Simulation summary

With DFT (LDA), we obtain for the (010) surface plane of GaSr2SbP (P21/m) (4.4 Å thick) (remark: doubtful: it includes the strain energy of another functional's geometry) a γ_surf of 0.77 J/m².